DFT results

In3TlCu4Te8 (No. 5)
functional: SOGGA
remark: doubtful: it includes the strain energy of another functional's geometry
mixing energy relative to CuInTe2 and CuTlTe2 in the I-42d structure: 0.655 meV atom⁻¹